[ωB97M-V//r2SCAN+rVV10] a-SiO2 with a surface OH coverage of 4.1 per nm², reaction O-H* + MoO2Cl2 → O-MoO2Cl* + HCl at a full inhibitor layer of 1,3-dimethylimidazol-2-ylidene (bound by IMe + H* → C5H9N2*; 0.7 per nm²), supercell area of 1.45 nm² (remark: not checked against measurements; one patch of a glass that a learned potential made; the slab has a lower form): transition-state energy (relative to the separated reactants) = -0.18 eV, activation barrier (from the adsorbed state) = 1.34 eV, reaction energy (from the separated reactants to the adsorbed products) = -0.36 eV
[LAK ΔSCF on r2SCAN geometries] amorphous InGaZnO4 with a low mass density of 5.24 g cm⁻³, O atom (of those within 4 Å) whose 1s level changes most at an O vacancy holding one H (charge +1) (remark: not checked against measurements; a learned potential made the glass; some sites aren't minima in HSE06; some sites include a lasting rearrangement of the glass): scatter (1σ) of the core-level O 1s binding-energy shift (over 24 sites) = 0.52 eV